TaBAsO (No. 129) by PBEsol+SOC => D(E) averaged from about 0.2 eV below to about 0.2 eV above E_F 0.508 states/eV per atom